Relaxed structures from a DFT study of interstitial Al inside the layer in free-standing monolayer 2H-MoSe2

They can include metastable forms and reference structures, such as a clean host or a free molecule. Learned potentials proposed many of the starting structures, and made any amorphous part.

A slab (AlMo36Se72, charge +1), relaxed in r2SCAN+rVV10:
109
Lattice="19.822 0 0 -9.911 17.1663 0 0 0 19" pbc="T T F"
Se 4.688 10.306 7.734
Se 6.36 13.132 7.749
Se 8.346 16.475 7.731
Se 6.66 1.928 7.838
Se 9.95 1.909 7.84
Se 13.245 1.878 7.848
Se 0.075 2.028 7.818
Se 3.37 1.961 7.84
Se 16.543 1.963 7.836
Se -1.652 4.793 7.836
Se 1.66 4.796 7.826
Se 4.985 4.784 7.839
Se 8.287 4.782 7.846
Se 11.577 4.766 7.841
Se 14.873 4.764 7.837
Se -3.316 7.625 7.834
Se -0.045 7.614 7.831
Se 3.232 7.568 7.836
Se 6.601 7.639 7.846
Se 13.233 7.609 7.844
Se 9.907 7.66 7.85
Se 1.525 10.441 7.821
Se 11.706 10.437 7.766
Se -4.918 10.494 7.838
Se -1.685 10.481 7.833
Se -0.021 13.346 7.836
Se 9.975 13.347 7.849
Se -6.558 13.381 7.839
Se -3.282 13.368 7.837
Se -4.886 16.243 7.841
Se -1.607 16.226 7.841
Se 1.691 16.2 7.841
Se -8.15 16.304 7.832
Se 8.223 10.595 7.915
Se 3.235 13.287 7.871
Se 5.051 16.177 7.862
Mo 6.667 0.025 9.5
Mo 9.958 0.002 9.5
Mo 3.391 0.059 9.5
Mo 16.552 0.092 9.5
Mo 0.162 0.189 9.5
Mo -1.614 2.903 9.5
Mo 1.708 2.931 9.5
Mo 5.015 2.891 9.5
Mo 8.303 2.872 9.5
Mo 11.593 2.857 9.5
Mo 14.888 2.865 9.5
Mo -3.307 5.727 9.5
Mo -0.002 5.728 9.5
Mo 3.298 5.702 9.5
Mo 6.626 5.739 9.5
Mo 9.934 5.741 9.5
Mo 13.228 5.708 9.5
Mo 4.867 8.51 9.5
Mo -4.945 8.585 9.5
Mo -1.679 8.576 9.5
Mo 1.583 8.552 9.5
Mo 8.241 8.604 9.5
Mo 11.596 8.589 9.5
Mo 6.106 11.224 9.5
Mo 3.161 11.321 9.5
Mo -6.554 11.442 9.5
Mo -0.059 11.432 9.5
Mo 10.223 11.356 9.5
Mo -3.294 11.457 9.5
Mo 8.07 12.706 9.5
Mo 4.943 14.213 9.5
Mo -4.91 14.329 9.5
Mo -1.64 14.316 9.5
Mo 1.621 14.292 9.5
Mo -8.15 14.404 9.5
Al 8.939 15.043 9.5
Mo 3.357 17.126 9.5
Se 8.223 10.595 11.085
Se 3.235 13.287 11.13
Se 5.051 16.177 11.139
Se 6.66 1.928 11.162
Se 9.95 1.909 11.16
Se 13.245 1.878 11.153
Se 0.075 2.028 11.182
Se 3.37 1.961 11.16
Se 16.543 1.963 11.165
Se -1.651 4.793 11.164
Se 1.66 4.796 11.174
Se 4.985 4.784 11.162
Se 8.287 4.782 11.155
Se 11.577 4.766 11.16
Se 14.873 4.764 11.163
Se -3.316 7.625 11.166
Se -0.045 7.614 11.17
Se 3.232 7.567 11.165
Se 6.601 7.639 11.155
Se 13.233 7.609 11.156
Se 9.907 7.66 11.151
Se 1.525 10.441 11.179
Se 11.705 10.437 11.235
Se -4.918 10.494 11.163
Se -1.685 10.481 11.168
Se -0.021 13.346 11.165
Se 9.975 13.347 11.151
Se -6.558 13.381 11.161
Se -3.282 13.368 11.163
Se -4.886 16.243 11.159
Se -1.607 16.226 11.159
Se 1.691 16.2 11.16
Se -8.15 16.304 11.168
Se 4.688 10.306 11.266
Se 6.36 13.132 11.252
Se 8.346 16.475 11.269

A slab (AlMo36Se72, charge +1, net moment 2 μB), relaxed in r2SCAN+rVV10:
109
Lattice="19.822 0 0 -9.911 17.1663 0 0 0 19" pbc="T T F"
Se -1.646 4.978 7.72
Se -8.073 16.109 7.726
Se 4.778 16.108 7.727
Se 3.341 1.902 7.849
Se 6.626 1.911 7.841
Se 9.903 1.907 7.841
Se 13.191 1.889 7.849
Se 1.669 4.799 7.847
Se 4.97 4.775 7.849
Se 8.264 4.773 7.843
Se 11.559 4.768 7.847
Se 14.855 4.797 7.844
Se 3.319 7.642 7.84
Se 6.616 7.63 7.844
Se 9.908 7.628 7.844
Se 13.204 7.64 7.838
Se -3.322 7.685 7.841
Se 0.02 7.688 7.84
Se -4.95 10.494 7.835
Se -1.654 10.504 7.836
Se 1.646 10.495 7.835
Se 4.954 10.482 7.843
Se 11.566 10.477 7.841
Se -6.568 13.307 7.846
Se -3.293 13.341 7.838
Se -0.019 13.339 7.837
Se 3.256 13.308 7.842
Se -4.893 16.198 7.845
Se -1.651 16.202 7.837
Se 1.591 16.19 7.841
Se 0.038 1.926 7.882
Se 16.489 1.947 7.879
Se 8.259 10.488 7.851
Se 6.582 13.339 7.853
Se 9.931 13.327 7.85
Se 8.283 16.165 7.883
Mo 6.639 0.001 9.504
Al 18.144 0.936 9.489
Mo 1.702 2.888 9.5
Mo 4.979 2.858 9.503
Mo 8.264 2.868 9.504
Mo 11.55 2.852 9.501
Mo 14.82 2.892 9.497
Mo -1.635 3.316 9.496
Mo 3.314 5.741 9.502
Mo 6.619 5.727 9.504
Mo 9.911 5.724 9.503
Mo 13.211 5.741 9.5
Mo -3.294 5.782 9.497
Mo -0.002 5.785 9.498
Mo -1.653 8.614 9.5
Mo 1.67 8.607 9.501
Mo 4.965 8.582 9.504
Mo 8.262 8.581 9.505
Mo 11.558 8.58 9.503
Mo 14.849 8.606 9.501
Mo -3.302 11.444 9.503
Mo -0.007 11.442 9.502
Mo 3.288 11.419 9.504
Mo 6.595 11.437 9.505
Mo 9.926 11.43 9.505
Mo 13.227 11.416 9.504
Mo 8.264 14.25 9.503
Mo -8.202 14.282 9.504
Mo -4.927 14.287 9.504
Mo -1.656 14.298 9.504
Mo 1.615 14.282 9.503
Mo 4.877 14.284 9.503
Mo 6.231 16.947 9.5
Mo -9.505 16.951 9.501
Mo -6.551 17.13 9.503
Mo 3.247 17.107 9.501
Mo -0.028 17.163 9.503
Se 0.033 1.927 11.112
Se 16.493 1.948 11.112
Se 8.282 16.171 11.116
Se 3.338 1.903 11.155
Se 6.626 1.911 11.166
Se 9.905 1.908 11.164
Se 13.194 1.89 11.151
Se 1.665 4.798 11.153
Se 4.968 4.775 11.158
Se 8.265 4.773 11.165
Se 11.562 4.768 11.156
Se 14.857 4.795 11.152
Se 3.316 7.641 11.165
Se 6.615 7.63 11.165
Se 9.91 7.627 11.164
Se 13.206 7.637 11.165
Se -3.321 7.682 11.158
Se 0.019 7.686 11.159
Se -4.949 10.491 11.17
Se -1.654 10.501 11.167
Se 1.645 10.493 11.17
Se 4.953 10.482 11.166
Se 8.259 10.488 11.16
Se 11.567 10.476 11.168
Se -6.568 13.306 11.163
Se -3.292 13.34 11.17
Se -0.019 13.338 11.169
Se 3.256 13.308 11.165
Se 6.582 13.341 11.155
Se 9.93 13.328 11.158
Se -4.894 16.198 11.163
Se -1.65 16.202 11.171
Se 1.593 16.191 11.164
Se -1.647 4.976 11.273
Se -8.075 16.112 11.28
Se 4.78 16.111 11.276

A slab (AlMo36Se72, charge +1), relaxed in HSE06:
109
Lattice="19.6876 0 0 -9.8438 17.05 0 0 0 19" pbc="T T F"
Se 4.643 10.228 7.745
Se 8.289 16.386 7.732
Se 6.613 1.915 7.845
Se 9.88 1.896 7.847
Se 0.072 2.021 7.825
Se 3.344 1.95 7.848
Se 16.427 1.96 7.841
Se 11.496 4.734 7.848
Se 14.769 4.736 7.844
Se -1.644 4.765 7.843
Se 1.644 4.765 7.832
Se 4.948 4.752 7.846
Se 3.203 7.513 7.843
Se -3.297 7.576 7.841
Se -0.049 7.564 7.837
Se -4.887 10.424 7.844
Se -1.678 10.411 7.84
Se 1.507 10.369 7.826
Se 11.627 10.365 7.775
Se 6.305 13.027 7.752
Se -6.518 13.292 7.848
Se -3.263 13.278 7.844
Se -0.022 13.256 7.843
Se -4.855 16.134 7.849
Se -1.597 16.117 7.849
Se 1.678 16.09 7.847
Se -8.099 16.197 7.841
Se 13.153 1.867 7.857
Se 8.228 4.749 7.853
Se 6.553 7.586 7.853
Se 9.836 7.607 7.858
Se 13.141 7.559 7.851
Se 8.163 10.53 7.926
Se 3.216 13.197 7.885
Se 9.905 13.255 7.861
Se 5.021 16.075 7.871
Mo 6.62 0.026 9.5
Mo 9.891 0.003 9.5
Mo 3.365 0.06 9.5
Mo 16.442 0.106 9.5
Mo 0.16 0.195 9.5
Mo 11.511 2.838 9.5
Mo -1.608 2.889 9.5
Mo 1.692 2.916 9.5
Mo 4.979 2.872 9.5
Mo 8.244 2.852 9.5
Mo 14.786 2.852 9.5
Mo -3.288 5.692 9.5
Mo -0.006 5.692 9.5
Mo 3.27 5.662 9.5
Mo 6.578 5.7 9.501
Mo 9.864 5.702 9.501
Mo 13.135 5.671 9.501
Mo 4.828 8.445 9.501
Mo -4.914 8.528 9.5
Mo -1.672 8.519 9.5
Mo 1.565 8.493 9.501
Mo 8.181 8.544 9.501
Mo 11.514 8.53 9.501
Mo 6.058 11.144 9.501
Mo 3.13 11.238 9.501
Mo 10.15 11.28 9.501
Mo -6.511 11.363 9.501
Mo -3.276 11.38 9.5
Mo -0.062 11.355 9.501
Mo 8.005 12.624 9.501
Mo 4.927 14.113 9.501
Mo -4.88 14.232 9.5
Mo -1.631 14.219 9.5
Mo 1.608 14.197 9.5
Mo -8.1 14.313 9.5
Al 8.855 14.951 9.5
Mo 3.332 17.008 9.5
Se 13.153 1.867 11.144
Se 8.228 4.749 11.148
Se 6.553 7.586 11.148
Se 9.836 7.607 11.144
Se 13.141 7.559 11.15
Se 8.163 10.53 11.076
Se 3.216 13.197 11.116
Se 9.905 13.255 11.14
Se 5.021 16.075 11.13
Se 3.344 1.95 11.153
Se 6.613 1.915 11.156
Se 9.88 1.896 11.154
Se 0.072 2.021 11.176
Se 16.428 1.96 11.159
Se 11.496 4.734 11.153
Se 14.769 4.736 11.157
Se -1.644 4.765 11.158
Se 1.644 4.765 11.169
Se 4.948 4.751 11.155
Se 3.203 7.513 11.158
Se -3.297 7.576 11.16
Se -0.05 7.563 11.164
Se -4.886 10.424 11.157
Se -1.678 10.411 11.161
Se 1.507 10.369 11.175
Se 11.627 10.365 11.226
Se 6.305 13.027 11.249
Se -6.518 13.292 11.153
Se -3.263 13.278 11.157
Se -0.022 13.256 11.158
Se -4.855 16.134 11.152
Se -1.597 16.117 11.152
Se 1.678 16.09 11.154
Se -8.099 16.197 11.16
Se 4.643 10.228 11.256
Se 8.289 16.386 11.268

A slab (AlMo36Se72, charge +1), relaxed in HSE06:
109
Lattice="19.6876 0 0 -9.8438 17.05 0 0 0 19" pbc="T T F"
Se 4.673 10.259 7.747
Se 3.334 1.944 7.848
Se 6.601 1.915 7.845
Se 9.866 1.902 7.847
Se 13.136 1.887 7.85
Se 0.06 2.002 7.824
Se 16.412 1.959 7.833
Se 11.493 4.737 7.847
Se 14.772 4.736 7.842
Se -1.639 4.754 7.845
Se 1.645 4.76 7.833
Se 4.943 4.75 7.845
Se 3.217 7.521 7.841
Se 13.156 7.546 7.847
Se -3.282 7.569 7.84
Se -0.035 7.563 7.838
Se 11.656 10.336 7.766
Se -4.868 10.413 7.843
Se -1.663 10.406 7.837
Se 1.529 10.378 7.835
Se 6.333 13.099 7.818
Se 3.178 13.204 7.843
Se -6.493 13.275 7.842
Se -3.257 13.271 7.842
Se -0.032 13.258 7.843
Se -4.861 16.129 7.848
Se -1.612 16.118 7.845
Se 1.652 16.101 7.849
Se -8.103 16.183 7.84
Se 8.248 16.334 7.766
Se 8.222 4.75 7.851
Se 6.554 7.586 7.853
Se 9.845 7.599 7.856
Se 8.176 10.513 7.918
Se 9.961 13.208 7.854
Se 4.961 16.081 7.874
Mo 6.609 0.025 9.5
Mo 9.867 0.008 9.5
Mo 3.358 0.052 9.5
Mo 16.409 0.117 9.5
Mo 0.147 0.177 9.5
Mo 11.5 2.846 9.5
Mo -1.617 2.874 9.5
Mo 1.681 2.905 9.5
Mo 4.968 2.871 9.5
Mo 8.232 2.856 9.5
Mo 14.774 2.856 9.5
Mo -3.282 5.686 9.5
Mo -0.001 5.688 9.5
Mo 3.272 5.664 9.5
Mo 6.572 5.7 9.5
Mo 9.862 5.7 9.5
Mo 13.139 5.667 9.5
Mo -4.901 8.517 9.5
Mo -1.659 8.516 9.5
Mo 1.583 8.496 9.5
Mo 4.838 8.461 9.5
Mo 8.19 8.531 9.5
Mo 11.533 8.51 9.5
Mo 6.096 11.15 9.5
Mo 10.19 11.229 9.5
Mo -6.492 11.35 9.5
Mo 3.151 11.281 9.5
Mo -3.261 11.373 9.5
Mo -0.056 11.357 9.5
Mo 8.084 12.591 9.5
Mo 4.787 14.146 9.5
Mo -4.871 14.223 9.5
Mo -1.637 14.222 9.5
Mo 1.597 14.196 9.5
Mo -8.064 14.289 9.5
Al 8.931 14.913 9.5
Mo 3.295 17.041 9.5
Se 8.222 4.75 11.148
Se 6.554 7.586 11.147
Se 9.845 7.599 11.144
Se 8.177 10.513 11.081
Se 9.961 13.208 11.145
Se 4.961 16.081 11.126
Se 3.334 1.943 11.152
Se 6.601 1.915 11.155
Se 9.865 1.902 11.153
Se 13.136 1.887 11.15
Se 0.06 2.002 11.176
Se 16.412 1.959 11.167
Se 11.493 4.737 11.153
Se 14.772 4.736 11.158
Se -1.639 4.754 11.155
Se 1.645 4.76 11.166
Se 4.943 4.75 11.155
Se 3.217 7.521 11.159
Se 13.157 7.546 11.153
Se -3.282 7.569 11.16
Se -0.035 7.563 11.162
Se 11.656 10.336 11.234
Se -4.868 10.413 11.156
Se -1.663 10.406 11.162
Se 1.529 10.378 11.165
Se 6.333 13.099 11.182
Se 3.178 13.204 11.158
Se -6.493 13.275 11.157
Se -3.257 13.271 11.158
Se -0.032 13.258 11.157
Se -4.861 16.129 11.151
Se -1.612 16.118 11.155
Se 1.652 16.101 11.151
Se -8.103 16.183 11.16
Se 8.247 16.334 11.234
Se 4.673 10.259 11.253

A slab (AlMo36Se72, net moment 1 μB), relaxed in HSE06:
109
Lattice="19.6876 0 0 -9.8438 17.05 0 0 0 19" pbc="T T F"
Se -1.644 4.953 7.738
Se -8.017 15.992 7.738
Se 4.739 15.997 7.742
Se 6.574 1.896 7.847
Se 9.83 1.899 7.847
Se 8.203 4.741 7.85
Se 0.017 7.643 7.847
Se 3.289 7.587 7.847
Se 6.567 7.575 7.85
Se 9.843 7.577 7.85
Se 13.123 7.59 7.848
Se -3.291 7.651 7.845
Se -4.908 10.428 7.842
Se -1.633 10.444 7.842
Se 1.637 10.425 7.841
Se 4.919 10.405 7.847
Se 11.494 10.411 7.848
Se -6.504 13.216 7.845
Se 3.243 13.217 7.848
Se -3.256 13.255 7.842
Se -0.007 13.257 7.842
Se -4.857 16.085 7.848
Se -1.637 16.097 7.841
Se 1.583 16.091 7.848
Se 0.044 1.92 7.889
Se 3.307 1.88 7.857
Se 13.094 1.892 7.854
Se 16.354 1.897 7.895
Se 4.922 4.736 7.856
Se 11.483 4.743 7.855
Se 1.641 4.765 7.857
Se 14.77 4.771 7.859
Se 8.208 10.415 7.855
Se 6.545 13.235 7.854
Se 9.876 13.247 7.859
Se 8.18 16.056 7.895
Mo 6.596 0 9.501
Mo 9.817 0.003 9.501
Al 18.098 0.976 9.498
Mo 4.939 2.832 9.501
Mo 8.203 2.848 9.501
Mo 11.465 2.839 9.501
Mo 1.693 2.872 9.5
Mo 14.714 2.869 9.5
Mo -1.659 3.279 9.499
Mo 3.281 5.703 9.501
Mo 6.565 5.685 9.501
Mo 9.841 5.687 9.501
Mo 13.127 5.705 9.501
Mo -3.264 5.779 9.5
Mo -0.016 5.766 9.5
Mo 4.928 8.521 9.501
Mo 8.206 8.52 9.501
Mo 11.483 8.524 9.501
Mo -4.929 8.557 9.501
Mo -1.636 8.573 9.501
Mo 1.657 8.554 9.501
Mo -6.539 11.344 9.501
Mo 3.27 11.342 9.501
Mo -3.268 11.374 9.501
Mo 0.002 11.375 9.501
Mo 6.55 11.351 9.501
Mo 9.863 11.357 9.501
Mo 8.201 14.149 9.5
Mo -8.112 14.175 9.5
Mo -4.878 14.188 9.501
Mo -1.632 14.206 9.501
Mo 1.616 14.194 9.501
Mo 4.862 14.175 9.5
Mo -9.474 16.815 9.5
Mo 6.187 16.833 9.499
Mo -6.499 16.994 9.5
Mo 3.223 17.015 9.5
Se 0.043 1.919 11.11
Se 3.306 1.88 11.144
Se 13.095 1.892 11.146
Se 16.355 1.897 11.104
Se 4.922 4.736 11.146
Se 11.484 4.742 11.147
Se 1.64 4.764 11.143
Se 14.771 4.77 11.141
Se 8.208 10.415 11.147
Se 6.545 13.236 11.146
Se 9.876 13.248 11.142
Se 8.18 16.056 11.104
Se 6.574 1.896 11.155
Se 9.83 1.899 11.155
Se 8.203 4.741 11.153
Se -3.291 7.65 11.157
Se 0.016 7.642 11.154
Se 3.289 7.586 11.155
Se 6.567 7.575 11.153
Se 9.844 7.577 11.153
Se 13.123 7.59 11.154
Se -4.908 10.428 11.161
Se -1.633 10.444 11.16
Se 1.637 10.425 11.161
Se 4.92 10.405 11.155
Se 11.494 10.411 11.154
Se -6.505 13.217 11.157
Se 3.243 13.217 11.154
Se -3.257 13.255 11.16
Se -0.007 13.257 11.16
Se -4.858 16.085 11.154
Se -1.637 16.097 11.161
Se 1.584 16.092 11.154
Se -1.644 4.952 11.262
Se -8.018 15.992 11.262
Se 4.74 15.998 11.258

A slab (AlMo36Se72, charge -1), relaxed in r2SCAN+rVV10:
109
Lattice="19.822 0 0 -9.911 17.1663 0 0 0 19" pbc="T T F"
Se -1.651 4.979 7.727
Se -8.077 16.107 7.725
Se 4.774 16.107 7.726
Se 6.618 1.906 7.84
Se 9.902 1.906 7.84
Se 4.953 4.767 7.848
Se 8.26 4.77 7.843
Se 11.567 4.766 7.85
Se 3.308 7.638 7.84
Se 6.61 7.628 7.843
Se 9.91 7.628 7.843
Se 13.212 7.638 7.841
Se -3.315 7.695 7.839
Se 0.013 7.695 7.839
Se -4.945 10.495 7.834
Se -1.651 10.511 7.834
Se 1.644 10.496 7.834
Se 4.951 10.482 7.841
Se 8.26 10.493 7.849
Se 11.57 10.482 7.84
Se -6.555 13.308 7.838
Se -3.284 13.341 7.833
Se -0.017 13.341 7.833
Se 3.253 13.308 7.839
Se -4.891 16.189 7.837
Se -1.65 16.202 7.834
Se 1.59 16.19 7.839
Se 0.036 1.93 7.89
Se 3.326 1.887 7.851
Se 13.194 1.888 7.852
Se 16.484 1.927 7.89
Se 1.647 4.797 7.852
Se 14.874 4.796 7.852
Se 6.58 13.342 7.852
Se 9.939 13.342 7.851
Se 8.261 16.17 7.889
Al 18.17 0.954 9.499
Mo 11.548 2.85 9.5
Mo 1.694 2.884 9.499
Mo 4.972 2.85 9.499
Mo 8.26 2.863 9.499
Mo 14.827 2.884 9.5
Mo -1.65 3.297 9.502
Mo 3.303 5.741 9.499
Mo 6.61 5.723 9.499
Mo 9.911 5.723 9.5
Mo 13.218 5.741 9.5
Mo -3.278 5.809 9.501
Mo -0.023 5.81 9.5
Mo -4.965 8.612 9.5
Mo -1.651 8.63 9.5
Mo 1.663 8.612 9.5
Mo 4.958 8.582 9.5
Mo 8.26 8.581 9.499
Mo 11.562 8.582 9.499
Mo -6.587 11.42 9.499
Mo -3.296 11.448 9.499
Mo -0.006 11.448 9.5
Mo 3.285 11.42 9.5
Mo 6.591 11.436 9.5
Mo 9.929 11.436 9.499
Mo -8.171 14.282 9.499
Mo -4.913 14.282 9.499
Mo -1.651 14.297 9.499
Mo 1.612 14.281 9.5
Mo 4.868 14.282 9.5
Mo 8.26 14.256 9.499
Mo 6.231 16.946 9.499
Mo -9.532 16.951 9.499
Mo -6.542 17.1 9.498
Mo 3.241 17.102 9.5
Mo -3.272 17.161 9.499
Mo -0.029 17.161 9.5
Se 0.037 1.928 11.11
Se 3.326 1.887 11.147
Se 13.194 1.888 11.148
Se 16.484 1.926 11.11
Se 1.647 4.796 11.148
Se 14.874 4.796 11.148
Se 6.581 13.342 11.148
Se 9.939 13.342 11.147
Se 8.261 16.17 11.109
Se 6.617 1.906 11.158
Se 9.902 1.906 11.159
Se 4.953 4.766 11.15
Se 8.26 4.77 11.156
Se 11.567 4.766 11.15
Se 3.309 7.638 11.159
Se 6.61 7.628 11.156
Se 9.91 7.628 11.156
Se 13.212 7.638 11.159
Se -3.315 7.695 11.161
Se 0.013 7.695 11.161
Se -4.945 10.496 11.165
Se -1.651 10.512 11.166
Se 1.644 10.495 11.165
Se 4.951 10.482 11.159
Se 8.26 10.494 11.15
Se 11.57 10.483 11.159
Se -6.555 13.308 11.159
Se -3.285 13.341 11.166
Se -0.017 13.341 11.166
Se 3.254 13.308 11.161
Se -4.891 16.189 11.16
Se -1.651 16.202 11.165
Se 1.59 16.19 11.16
Se -1.651 4.98 11.275
Se -8.076 16.107 11.272
Se 4.774 16.107 11.273

A slab (AlMo36Se72, charge -1), relaxed in r2SCAN+rVV10:
109
Lattice="19.822 0 0 -9.911 17.1663 0 0 0 19" pbc="T T F"
Se 4.739 10.367 7.743
Se 11.776 10.375 7.748
Se 8.261 16.445 7.737
Se 3.335 1.939 7.842
Se 6.629 1.921 7.84
Se 9.921 1.915 7.84
Se 13.217 1.922 7.843
Se 0.039 1.997 7.823
Se 16.51 1.977 7.833
Se -1.645 4.788 7.835
Se 1.656 4.787 7.83
Se 4.971 4.781 7.839
Se 8.271 4.783 7.845
Se 11.57 4.774 7.84
Se 14.88 4.778 7.829
Se -3.284 7.618 7.83
Se -0.019 7.618 7.829
Se 3.256 7.588 7.835
Se 6.608 7.649 7.847
Se 9.921 7.649 7.847
Se 13.268 7.587 7.836
Se -4.872 10.466 7.828
Se -1.655 10.476 7.829
Se 1.562 10.459 7.828
Se -6.537 13.336 7.842
Se -0.025 13.347 7.833
Se 3.226 13.314 7.835
Se 10.081 13.264 7.844
Se -3.278 13.353 7.834
Se -4.924 16.224 7.845
Se -1.638 16.222 7.84
Se 1.652 16.211 7.849
Se -8.209 16.261 7.842
Se 8.256 10.58 7.897
Se 6.442 13.279 7.863
Se 4.952 16.226 7.852
Mo 3.344 0.034 9.499
Mo 6.631 0.015 9.498
Mo 9.916 0.009 9.498
Mo 13.214 0.016 9.498
Mo 16.472 0.112 9.499
Mo 0.088 0.151 9.499
Mo -1.635 2.903 9.499
Mo 1.68 2.913 9.499
Mo 4.985 2.883 9.498
Mo 8.274 2.873 9.498
Mo 11.565 2.873 9.498
Mo 14.869 2.902 9.498
Mo -3.296 5.729 9.498
Mo 0.002 5.731 9.498
Mo 3.297 5.71 9.498
Mo 6.613 5.741 9.498
Mo 9.927 5.739 9.498
Mo 13.239 5.706 9.498
Mo 4.886 8.54 9.497
Mo 11.638 8.546 9.498
Mo -4.911 8.566 9.498
Mo -1.652 8.574 9.498
Mo 1.607 8.562 9.498
Mo 8.262 8.595 9.497
Mo 6.181 11.265 9.497
Mo 10.315 11.263 9.497
Mo -6.502 11.383 9.498
Mo -3.267 11.44 9.498
Mo -0.043 11.436 9.498
Mo 3.194 11.368 9.497
Mo 8.24 12.652 9.497
Mo -4.907 14.302 9.498
Mo -1.649 14.31 9.498
Mo 1.608 14.283 9.498
Mo 4.813 14.327 9.498
Mo -8.132 14.358 9.499
Al 8.722 15.004 9.501
Se 8.271 4.783 11.15
Se 6.608 7.649 11.148
Se 9.921 7.649 11.147
Se 8.256 10.581 11.097
Se 6.443 13.28 11.133
Se 1.651 16.211 11.148
Se 4.951 16.225 11.145
Se 3.336 1.939 11.155
Se 6.629 1.921 11.156
Se 9.921 1.915 11.156
Se 13.216 1.922 11.154
Se 0.04 1.997 11.175
Se 16.51 1.977 11.164
Se -1.645 4.789 11.161
Se 1.656 4.788 11.167
Se 4.971 4.782 11.157
Se 11.57 4.774 11.156
Se 14.88 4.778 11.167
Se -3.284 7.618 11.165
Se -0.019 7.618 11.166
Se 3.256 7.588 11.16
Se 13.267 7.587 11.16
Se 11.775 10.375 11.247
Se -4.872 10.466 11.168
Se -1.655 10.476 11.167
Se 1.563 10.459 11.168
Se -6.536 13.335 11.155
Se -0.025 13.347 11.163
Se 3.226 13.313 11.161
Se 10.08 13.263 11.153
Se -3.278 13.353 11.162
Se -4.924 16.224 11.152
Se -1.638 16.222 11.156
Se -8.209 16.262 11.156
Se 4.74 10.367 11.251
Se 8.26 16.446 11.263

A slab (AlMo36Se72, charge -1, net moment 2 μB), relaxed in r2SCAN+rVV10:
109
Lattice="19.822 0 0 -9.911 17.1663 0 0 0 19" pbc="T T F"
Se 0.125 2.497 7.382
Se -1.666 5.038 7.693
Se 7.987 15.815 7.744
Se 16.683 1.785 7.764
Se 9.919 1.889 7.839
Se 13.246 1.864 7.799
Se 11.571 4.757 7.836
Se 14.892 4.765 7.794
Se 1.725 4.983 7.786
Se -3.327 7.725 7.843
Se 0.013 7.758 7.845
Se 4.864 16.091 7.828
Se 3.347 1.854 7.855
Se 6.618 1.893 7.864
Se 4.973 4.783 7.876
Se 8.266 4.762 7.872
Se 6.614 7.629 7.928
Se 9.91 7.621 7.909
Se 13.209 7.64 7.868
Se 3.329 7.692 7.899
Se -4.99 10.532 7.902
Se -1.671 10.544 7.883
Se 1.649 10.522 7.908
Se -0.021 13.349 7.887
Se 3.281 13.3 7.916
Se -3.348 13.365 7.912
Se -4.988 16.188 7.912
Se -1.665 16.194 7.861
Se 1.629 16.173 7.855
Se 4.948 10.464 7.951
Se 8.261 10.459 7.983
Se 11.543 10.482 7.958
Se 6.57 13.216 8
Se -6.691 13.39 7.992
Se 9.909 13.304 8.064
Se -8.515 16.359 8.226
Mo 19.013 0.622 8.616
Mo 1.7 3.026 9.344
Mo -1.583 3.16 9.291
Mo 14.936 2.82 9.411
Mo -0.006 5.834 9.45
Mo 8.28 2.845 9.512
Mo 11.6 2.835 9.472
Mo 4.969 2.864 9.511
Mo 6.621 5.704 9.548
Mo 9.932 5.69 9.527
Mo 13.243 5.697 9.478
Mo -3.297 5.787 9.455
Mo 3.322 5.78 9.529
Mo -4.967 8.603 9.53
Mo -1.662 8.635 9.521
Mo -1.664 14.309 9.545
Mo 1.628 14.288 9.548
Mo 6.493 16.97 9.478
Mo 3.289 17.135 9.492
Mo -3.287 17.153 9.531
Mo -0.002 17.154 9.505
Mo 8.267 8.536 9.601
Mo 11.574 8.543 9.569
Mo 1.653 8.623 9.554
Mo 4.953 8.568 9.598
Mo 3.281 11.424 9.597
Mo 6.571 11.351 9.649
Mo 13.209 11.431 9.603
Mo -3.319 11.456 9.56
Mo -0.019 11.46 9.558
Mo 4.895 14.249 9.591
Mo -4.973 14.304 9.601
Mo -6.533 17.155 9.63
Mo 9.909 11.373 9.666
Mo 8.192 14.129 9.705
Mo 11.54 14.234 9.759
Al 9.919 16.347 10.486
Se -0.012 1.853 10.725
Se 16.663 1.901 10.963
Se 9.953 1.9 11.15
Se 13.297 1.91 11.103
Se 3.245 1.989 11.126
Se 11.614 4.722 11.144
Se 14.92 4.708 11.087
Se -1.641 4.847 11.117
Se 1.621 4.805 11.112
Se 6.618 1.911 11.171
Se 8.285 4.732 11.185
Se 4.953 4.756 11.184
Se -3.309 7.639 11.162
Se 3.281 7.628 11.231
Se 6.607 7.573 11.241
Se 9.939 7.559 11.224
Se 13.248 7.565 11.182
Se -0.017 7.663 11.175
Se -4.944 10.469 11.225
Se -1.668 10.502 11.211
Se 1.612 10.496 11.236
Se 3.241 13.334 11.246
Se -3.295 13.353 11.224
Se -0.023 13.363 11.213
Se -1.632 16.224 11.187
Se 1.641 16.223 11.171
Se 4.864 16.193 11.218
Se 4.901 10.436 11.286
Se 8.245 10.397 11.301
Se 11.597 10.41 11.27
Se 6.496 13.234 11.311
Se -6.56 13.284 11.31
Se -4.864 16.22 11.253
Se 9.884 13.226 11.375
Se 7.891 16.006 11.52
Se -7.937 16.125 11.618
